Computed values

Calculations on the gas-phase dissociative ionization e⁻ + SiH2(OMe2) → SiH(OMe2) + H⁺ + 2 e⁻ with r2SCAN-D4//ωB97X-D3(BJ) (remark: not checked against measurements) yield a 0 K thermochemical limit for the reaction of 16.77 eV.

Calculations on C on Si's site next to Ti on Si's site in β-Si3N4 (P63/m) (charge +1, C1 symmetry, local vibrational mode: the 2nd highest of 2) with r²SCAN yield a harmonic frequency ω of 1267 1/cm and a harmonic wavenumber ν̃ with the defect's carbon-12 atom replaced by carbon-13 of 1237 1/cm.

Calculations on an H atom (neighbours Zn at 1.59 Å (which has 3 O), Zn at 1.72 Å (4 O); nearest O at 2.71 and 2.73 Å; H at 2.17 Å) at an O vacancy holding two H (charge 0; as two H on metals; the missing O was bonded to 2 In and 2 Zn; nearest metals Zn at 1.9 Å, Zn at 2.3 Å, In at 2.4 Å, In at 2.6 Å and Zn at 2.7 Å) in amorphous In-Zn mixed oxide with a molar In-to-Zn ratio of 1:3 with r²SCAN (remark: such values missed their lab check, which had only other elements; a learned potential made the glass; includes a lasting rearrangement of the glass; the sign means little, as η is near 1) yield a ²H QCC (C_Q) of 0.051 MHz and an electric field gradient asymmetry parameter of 0.93.

With GGA-PBEsol, we obtain for rock-salt TiC (Fm-3m) (r2SCAN structure) a specific Sharvin conductance, (001) plane of 0.304 ×10¹⁵ S/m², a specific Sharvin conductance, (110) plane of 0.319 ×10¹⁵ S/m² and a specific Sharvin conductance, (111) plane of 0.328 ×10¹⁵ S/m².

With r²SCAN, we obtain for the C11b MoSi2(110) / 4 atomic planes of hcp Ru(0001) / C11b MoSi2(110) junction (listed bottom to top, 1:3:1 surface-cell match, strain ≤ 2.4%, close-packed rows parallel) (remark: an idealized interface) an interlayer spacing (between the Ru and the upper MoSi2) of 2.18 Å, a shortest Ru–Si distance across the interface between Ru and the upper MoSi2 of 2.36 angstrom and a shortest Ru–Mo distance across the interface between Ru and the upper MoSi2 of 2.69 angstrom.

With dielectric-dependent range-separated hybrid r2SCAN, we obtain for W on Mo's site beside a vacancy of S in free-standing monolayer 2H-MoS2 (remark: such values missed their lab check) a (1-/0) thermodynamic transition level above the valence band edge of 2.09 eV, a (1-/0) thermodynamic transition level below the conduction band edge of 0.66 eV and an absolute (0/-1) transition level (vacuum level = 0) of -4.57 eV.

With r2SCAN + a Boltzmann size-effect model, we obtain for L12 NbRu3 ((111)-oriented single crystal, current in the (111) plane at 90° to [10-1], completely diffuse boundary scattering at the surfaces) (remark: not checked against measurements; its bulk resistivity comes from a calculation that missed its lab check) a ρ(295 K) of a square wire, w = h = 5 nm of 23.0 uOhm cm, a ρ(295 K) of a square wire, w = h = 10 nm of 17.9 uOhm cm and a ρ(295 K) of a square wire, w = h = 20 nm of 15.3 uOhm cm.

With PBEsol + Landauer transport, we obtain for θ-CuAl2 (101)[010] STGB containing Mn substituted for Cu (1.08 solute atoms/nm²) (remark: the same calculation in r2SCAN missed its lab check on pure metals' clean boundaries; a lower structure of the clean boundary exists; the solute hardly binds there; the solute's site lies off the boundary plane; what a magnetic solute adds depends strongly on the functional; the functionals differ on the solute's moment; may not be converged) a spin-up RA product of 1.38 fΩ m² and a spin-down channel area-specific resistance of 1.65 fΩ m².